Computed values

formula  space group  case  functional  result
Cl2 N2 O4 Pd1 Rb2  No. 64  (001)-oriented surface, 11.6 Å film  HISS  VBM depth below vacuum 7.9 eV
ordered GaP<sub>0.4</sub>Sb<sub>0.6</sub>  No. 44  (100)-oriented surface, 6.2 Å film  r2SCAN  specific surface energy 0.7 J/m²
B3N2As  P3m1  neutral As vacancy (site 1 of 2), 48-atom cell  r2SCAN  mean outward NN displacement Δr around the defect -0.028 Å; maximum atomic displacement in the host lattice 0.822 Å
ScMnRh2  Fm-3m  (110) surface, 4.4 Å film  PBEsol+SOC  specific surface energy 1.8 J/m²